First-principles data

amorphous InGaZnO4 of low density (4.75 g/cm³), O atom (neighbours Zn at 1.85 Å (which has 3 O), In at 2.08 Å (6 O), In at 2.12 Å (5 O); 2.79 Å from the defect) at interstitial H (charge 0; as H on metal; nearest metals Zn at 1.7 Å, Ga at 2.0 Å, Zn at 3.3 Å, Zn at 3.7 Å and In at 3.7 Å); r²SCAN (remark: a learned potential made the glass; the structure isn't a minimum in HSE06; this form is never the stable one in HSE06); A_iso(¹⁷O) -22.9 MHz; principal ¹⁷O hyperfine coupling constant of smallest magnitude -3.2 MHz; ¹⁷O HFC tensor principal value of intermediate magnitude -3.8 MHz; largest-magnitude ¹⁷O A-tensor principal component -61.7 MHz